Computed values

With PET-OMat-S (machine-learned potential), we obtain for tetragonal Ba₄LiZn in P4/mmm, tetragonal (remark: without LO-TO splitting) a highest phonon wavenumber at q = 0 (without LO–TO splitting) of 212 cm⁻¹.
With hybrid DFT (HSE06), we obtain for trigonal MgNi₃Ag₂ in P3̄m1, trigonal (constrained to the MgPd₃Ag₂ lattice) (remark: without LO-TO splitting) a highest phonon wavenumber at q = 0 (without LO–TO splitting) of 203 cm⁻¹.
Calculations on VPd2Zn in P4/mmm with PET-OMat-S (machine-learned potential) (remark: without LO-TO splitting) yield a highest phonon wavenumber at q = 0 (without LO–TO splitting) of 257 cm⁻¹.
Calculations on rhombohedral CuGeAsTe in R3m, rhombohedral with PET-MAD-S 1.6 (machine-learned potential) (remark: without LO-TO splitting) yield a highest phonon wavenumber at q = 0 (without LO–TO splitting) of 245 cm⁻¹.
Calculations on orthorhombic PdSi (-2% (001) biaxial strain) with hybrid DFT (HSE06) (remark: without LO-TO splitting) yield a highest phonon wavenumber at q = 0 (without LO–TO splitting) of 404 cm⁻¹.
Calculations on orthorhombic Ba₄BiAsO₈ in Cmmm, orthorhombic (-1.5% uniaxial deformation along [100]) with hybrid DFT (HSE06) (remark: without LO-TO splitting) yield a highest phonon wavenumber at q = 0 (without LO–TO splitting) of 706 cm⁻¹.
With PBEsol0, we obtain for monoclinic Rb₃BAs₂ in C2/c, monoclinic (at p = 3 GPa) (remark: without LO-TO splitting) a highest phonon wavenumber at q = 0 (without LO–TO splitting) of 1046 cm⁻¹.
With hybrid DFT (HSE06), we obtain for orthorhombic La₂AlSn in Amm2, orthorhombic (remark: without LO-TO splitting) a highest phonon wavenumber at q = 0 (without LO–TO splitting) of 251 cm⁻¹.